Computed values

formula	space group	system	method	remark	surface energy σ [J m-2]
FeB-type lanthanum monosilicide	-	(2 1 0)-oriented surface	DFT-r2SCAN	-	0.87
CaMn2Ge2	I4/mmm	(103) surface	DFT-r2SCAN	-	0.99
triclinic MnHf₁₅O₃₂	P1, No. 1	(0 0 1)-oriented surface	DFT-r2SCAN	-	1.69
tetragonal CuPN₂	I4̄2d, No. 122	(1 0 1)-oriented surface	DFT-r2SCAN	may be polar	1.77
tetragonal Ba₂ZnN₂	I4/mmm, No. 139	(1 1 0)-oriented surface	DFT-r2SCAN	-	0.42
triclinic Pb₁₆Zr₁₂Ti₃RuO₄₈	P1, No. 1	(1 0 1)-oriented surface	DFT-r2SCAN	perhaps lowered by a distortion	0.90
tetragonal MgHgSi₂As₄	I4̄, No. 82	(1 1 0)-oriented surface	DFT-r2SCAN	-	0.63
hexagonal Hf₂Al₃C₄	P6₃/mmc, No. 194	(0001)-oriented surface	DFT (LDA)	-	1.75